DFT results

DFT (r2SCAN) predicts that NaO$_{4}$I (C2/c) has a unit cell dimension a of 7.495 angstrom, a cell parameter along the b axis of 11.77 angstrom and a c lattice constant of 5.300 angstrom.

DFT (PBEsol) predicts that YPTe (P2$_{1}$/m) has a unit cell dimension a of 4.030 angstrom, a cell parameter along the b axis of 3.888 angstrom, a c lattice constant of 8.839 angstrom, a ρ$_{calc}$ of 5.942 g cm⁻³, a mean nearest-neighbor separation of 2.741 angstrom and a Te–neighbour distance averaged over the 5 closest atoms of 3.094 angstrom.

DFT (r2SCAN) predicts that Au on the Pd site (4-fold site) in Pd$_{7}$BiAs$_{2}$ (Fmmm) (1-in-21 replacement) has a unit cell dimension a of 5.698 angstrom, a cell parameter along the b axis of 6.053 angstrom, a c lattice constant of 19.92 angstrom, a mean dopant-site bond length (CN = 4) of 2.657 angstrom and a volumetric strain based on volume per atom of 0.951 %.

DFT (r2SCAN) gives Y$_{2}$RuNi (Fm$\bar{3}$m) a unit cell dimension a of 6.767 angstrom.

DFT (r2SCAN) gives Rh substituting for Ni in L12 PtNi3 (Pm-3m) (1 in 24) a unit cell dimension a of 3.635 angstrom, a mean dopant-site bond length (CN = 12) of 2.594 angstrom and a volumetric strain based on volume per atom of 0.991 %.

DFT (r2SCAN) predicts that Hf$_{5}$Bi$_{4}$ (I4/m) has a unit cell dimension a of 11.07 angstrom, a c lattice constant of 3.853 angstrom, a ρ$_{calc}$ of 12.17 g cm⁻³, a mean nearest-neighbor separation of 3.005 angstrom and a closest atom–atom distance of 2.988 angstrom.

DFT (r2SCAN) gives Ti$_{4}$MoC$_{4}$ (I4/m) a unit cell dimension a of 6.808 angstrom, a c lattice constant of 4.350 angstrom, a ρ$_{calc}$ of 5.527 g cm⁻³, a mean nearest-neighbor separation of 2.067 angstrom and a Ti–neighbour distance averaged over the 5 closest atoms of 2.150 angstrom.

DFT (r2SCAN) predicts that SrYBS$_{4}$ (P2$_{1}$/m) has a unit cell dimension a of 6.157 angstrom, a cell parameter along the b axis of 6.294 angstrom and a c lattice constant of 7.953 angstrom.

DFT (r2SCAN) gives Mn28Co (I-43m) (remark: doubtful) a unit cell dimension a of 9.132 angstrom.

DFT (r2SCAN) predicts that Ca substituting for V in Y2VO5 (C2/c) (1 in 4) has a unit cell dimension a of 15.26 angstrom, a cell parameter along the b axis of 6.928 angstrom, a c lattice constant of 10.40 angstrom, a mean dopant-site bond length (CN = 4) of 2.164 angstrom and a volumetric strain based on volume per atom of 4.238 %.

DFT (r2SCAN) predicts that Fe on the Al site (next to 9 Al and 3 Mo) in MoAl$_{5}$ (C2/c) (1-in-30 replacement) has a unit cell dimension a of 8.488 angstrom, a cell parameter along the b axis of 4.903 angstrom, a c lattice constant of 9.140 angstrom, a mean dopant-site bond length (CN = 12) of 2.749 angstrom and a volumetric strain based on volume per atom of -0.529 %.

hybrid DFT (HSE06) gives Bi2ScLaO6 (R3) a unit cell dimension a of 6.061 angstrom and a c lattice constant of 15.10 angstrom.